Ge2 Pb1 Te3 (Cm, monoclinic), under biaxial strain of +2% in the (001) plane, other dimensions fixed by LDA -> strain energy 6.186 meV per atom, average in-plane stress (σxx + σyy)/2 (tensile > 0) 1.748 GPa